Computed values

compound & case & functional & remark & binding energy (positive if bound) relative to interstitial H 5.8 Å into the amorphous InGaZnO4 (Fermi level at the VBM of amorphous InGaZnO4) [eV] & binding energy (positive if bound) relative to interstitial H 5.8 Å into the amorphous InGaZnO4 (Fermi level at mid-gap of amorphous InGaZnO4) [eV] & binding energy (positive if bound) relative to interstitial H 5.8 Å into the amorphous InGaZnO4 (Fermi level at the CBM of amorphous InGaZnO4) [eV] \\
\hline
substitutional tin (Sn_Ga) with additional hydrogen near the a-HfO$_2$/a-InGaZnO$_4$ heterointerface & z = 2.4 Å into amorphous InGaZnO$_4$, with z = 0 at interface 2 & r2SCAN meta-GGA & one site in one model; not checked against measurements & -0.41 & -0.41 & -0.41 \\